1. hydroxylated α-cristobalite SiO₂(101) (single silanols, 4.9 OH/nm²), C atom (in a molecule with no bond to the surface; bonded to H, O and C) of intact adsorbed MeCHO, coverage = 0.61/nm2: r2SCAN+rVV10 (remark: at best metastable, as a reacted form is lower) C–H bond length 1.10 Å, C–O bond length 1.22 Å, d(C–C) 1.48 Å, vertical distance above the highest heavy atom of the adsorbate-free surface 1.7 Å